Computed values

compound, case, theory, remark, result
In-Ga-O in the amorphous phase (In:Ga at. ratio 1:5), "Ga atom (bonded to 4 O; 3.89 Å from the defect) at an O vacancy holding one H (charge -1; as H on metal; the missing O was bonded to 3 Ga; nearest metals Ga at 1.9 Å, Ga at 2.1 Å, Ga at 2.2 Å, Ga at 3.2 Å and Ga at 3.3 Å)", r²SCAN, "such values missed their lab check; a learned potential made the glass; metals trap two of the electrons, and in HSE06 such forms are almost never as stable as charge +1", quadrupole coupling C_Q of ⁷¹Ga -16.2 MHz; field-gradient asymmetry η 0.37
amorphous Ga2O3, "Ga atom (bonded to 5 O; 3.78 Å from the defect) at interstitial H (charge -1; as a hydroxyl; nearest metals Ga at 2.4 Å, Ga at 2.5 Å, Ga at 2.7 Å, Ga at 2.7 Å and Ga at 2.8 Å)", LAK on r²SCAN geometries, "such values missed their lab check; a learned potential made the glass; metals trap two of the electrons; the sign means little, as η is near 1", quadrupole coupling C_Q of ⁷¹Ga -22.0 MHz
amorphous Ga-Zn oxide (Ga:Zn = 1:1), "Ga atom (bonded to 4 O; 3.69 Å from the defect) at an O vacancy holding one H (charge -1; as H on metal; the missing O was bonded to 2 Ga and 1 Zn; nearest metals Ga at 1.9 Å, Zn at 2.1 Å, Ga at 2.6 Å, Zn at 3.0 Å and Zn at 3.1 Å)", HSE06 on r²SCAN geometries, such values missed their lab check; a learned potential made the glass; metals trap two of the electrons, quadrupole coupling C_Q of ⁷¹Ga -16.3 MHz
"amorphous mixed oxide of indium, gallium and zinc in the atomic proportions 3:2:1", "Ga atom (bonded to 5 O; 2.44 Å from the defect) at interstitial H (charge -1; as a hydroxyl; nearest metals Ga at 2.4 Å, In at 2.8 Å, Zn at 2.9 Å, Zn at 3.0 Å and Ga at 3.6 Å)", r²SCAN, "such values missed their lab check; a learned potential made the glass; it may ionize in a larger cell; metals trap two of the electrons, and in HSE06 such forms are almost never as stable as charge +1; includes a lasting rearrangement of the glass", quadrupole coupling C_Q of ⁷¹Ga 18.3 MHz; field-gradient asymmetry η 0.46
In-Ga-O in the amorphous phase (In:Ga at. ratio 1:2), "Ga atom (bonded to 4 O; 3.88 Å from the defect) at an O vacancy (charge 0; the missing O was bonded to 1 In and 2 Ga; nearest metals Ga at 1.2 Å, In at 2.2 Å, Ga at 2.6 Å, Ga at 2.8 Å and Ga at 3.5 Å)", LAK on r²SCAN geometries, such values missed their lab check; a learned potential made the glass, quadrupole coupling C_Q of ⁷¹Ga 19.8 MHz
amorphous In-Ga-Zn oxide (In:Ga:Zn = 1:2:1), "Ga atom (neighbours O at 1.95, 1.95, 1.97 and 2.11 Å; H at 1.58 Å; nearest metal Zn at 2.87 Å; 1.58 Å from the defect) at an O vacancy holding two H (charge 0; as two H on metals; the missing O was bonded to 1 In, 1 Ga and 1 Zn; nearest metals Zn at 1.8 Å, Ga at 2.1 Å, In at 2.6 Å, Ga at 3.1 Å and Ga at 3.2 Å)", LAK on r²SCAN geometries, "such values missed their lab check; a learned potential made the glass; the sign means little, as η is near 1", quadrupole coupling C_Q of ⁷¹Ga 11.5 MHz; field-gradient asymmetry η 0.98
"amorphous mixed oxide of indium, gallium and zinc in the atomic proportions 1:4:1", "Ga atom (bonded to 6 O at 1.91 to 2.19 Å), defect-free, melt-quenched sample 6", HSE06 on r²SCAN geometries, such values missed their lab check; a learned potential made the glass, quadrupole coupling C_Q of ⁷¹Ga 18.5 MHz
In-Ga-O in the amorphous phase (In:Ga at. ratio 1:1), "Ga atom (bonded to 4 O; 3.56 Å from the defect) at interstitial H (charge -1; as H on metal; nearest metals Ga at 1.5 Å, In at 2.3 Å, Ga at 3.2 Å, In at 3.3 Å and Ga at 3.3 Å)", HSE06 on r²SCAN geometries, such values missed their lab check; a learned potential made the glass; usually not the lowest form at this charge, quadrupole coupling C_Q of ⁷¹Ga 35.4 MHz
amorphous In-Ga-Zn oxide (In:Ga:Zn = 2:1:3), "Ga atom (bonded to 4 O; 3.53 Å from the defect) at an O vacancy holding one H (charge +1; as H on metal; the missing O was bonded to 1 Ga and 3 Zn; nearest metals Zn at 1.8 Å, Zn at 2.0 Å, Zn at 2.3 Å, Ga at 2.9 Å and Zn at 3.4 Å)", HSE06 on r²SCAN geometries, such values missed their lab check; a learned potential made the glass, quadrupole coupling C_Q of ⁷¹Ga 5.5 MHz
In-Ga-O in the amorphous phase (In:Ga at. ratio 2:1), "Ga atom (bonded to 5 O at 1.84 to 2.09 Å), defect-free, melt-quenched sample 4", r²SCAN, such values missed their lab check; a learned potential made the glass, quadrupole coupling C_Q of ⁷¹Ga 23.0 MHz; field-gradient asymmetry η 0.59
"amorphous mixed oxide of indium, gallium and zinc in the atomic proportions 2:3:1", "Ga atom (bonded to 5 O; 3.92 Å from the defect) at an O vacancy (charge 0; the missing O was bonded to 1 In and 2 Ga; nearest metals Ga at 1.5 Å, In at 1.9 Å, Ga at 2.4 Å, Ga at 3.3 Å and Ga at 3.7 Å)", r²SCAN, such values missed their lab check; a learned potential made the glass, quadrupole coupling C_Q of ⁷¹Ga -36.0 MHz; field-gradient asymmetry η 0.45
amorphous Ga-Zn oxide (Ga:Zn = 5:1), "Ga atom (bonded to 4 O; 3.34 Å from the defect) at an O vacancy holding two H (charge +2; as one H on metal and a hydroxyl; the missing O was bonded to 3 Ga; nearest metals Ga at 1.8 Å, Ga at 1.8 Å, Ga at 2.5 Å, Ga at 3.3 Å and Ga at 3.4 Å)", r²SCAN, such values missed their lab check; a learned potential made the glass, quadrupole coupling C_Q of ⁷¹Ga 25.9 MHz; field-gradient asymmetry η 0.77